## melt-quenched amorphous InGaZnO4 (quench rate 3 K/ps), In atom (neighbours O at 2.16, 2.19, 2.20, 2.21 and 2.24 Å; H at 1.89 Å; nearest metal Ga at 3.09 Å; 1.89 Å from the defect) at interstitial H (charge -1; as H on metal; nearest metals In at 1.9 Å, In at 2.0 Å, Ga at 2.7 Å, Ga at 2.8 Å and Zn at 3.0 Å)
LAK on r²SCAN geometries results
remark: such values missed their lab check, which had only other elements; a learned potential made the glass; usually not the lowest form at this charge
¹¹⁵In C_Q: -193 MHz
η (EFG): 0.56